DFT results

- amorphous 90HfO₂-5GeO₂-5TeO₂ (mol%): r2SCAN+rVV10 (remark: a learned potential made the glass) amorphous limit of thermal conductivity (Cahill–Pohl) at room temperature 0.90 W/(m K), high-T Cahill-Watson-Pohl minimum thermal conductivity 0.99 W/(m K), longitudinal elastic wave speed 4.57 km s⁻¹, transverse sound velocity 2.46 km s⁻¹